When initially clean Cu2O(111) with 9.7 adsorbed HCl molecules per nm² (in-plane supercell area: 1.24 nm2) is calculated with r2SCAN+rVV10 (remark: a rebuilt layer, which a real surface needn't reach), the no. of broken back bonds (whole cell) is 35.
We ran r2SCAN+rVV10 on the (10-10) surface of GaN, capped with one NH2 per top-layer Ga and one H per top-layer N, in which 6.1 NH2 per nm² have been replaced by Br (in-plane supercell area: 0.99 nm2) and found that its no. of broken back bonds (whole cell) is 0.
When the Pd(111) surface carrying 11.4 adsorbed oxygen atoms per nm², with no termination before adsorption (in-plane supercell area: 0.79 nm2) is calculated with r2SCAN+rVV10 (remark: a rebuilt layer, which a real surface needn't reach; its electronic state is in doubt; r2SCAN+rVV10's magnetism here may be an artefact), the no. of broken back bonds (whole cell) is 8.
We ran r2SCAN+rVV10 on hydroxylated monoclinic ZrO2(001), with 7.5 bridging OH per nm², after replacing 0.9 OH per nm² by Cl (1.07 nm² cell) and found that its no. of broken back bonds (whole cell) is 0.
We ran r2SCAN+rVV10 on S-substituted amorphous Al2O3 (2.7 O/nm² replaced, initially bare surface) (in-plane supercell area: 1.11 nm2) (remark: a rebuilt layer, which a real surface needn't reach; one patch of a glass that a learned potential made) and found that its no. of broken back bonds (whole cell) is 5.
We ran r2SCAN+rVV10 on initially bare 4H-SiC(11-20) after adsorption of 7.5 HCl per nm² (in-plane supercell area: 1.07 nm2) and found that its no. of broken back bonds (whole cell) is 0.
When the initially clean, siloxane-terminated α-quartz SiO2(0001) surface after adsorption of 7.0 HBr molecules per nm² (in-plane supercell area: 1.44 nm2) is calculated with r2SCAN+rVV10 (remark: a rebuilt layer, which a real surface needn't reach), the no. of broken back bonds (whole cell) is 14.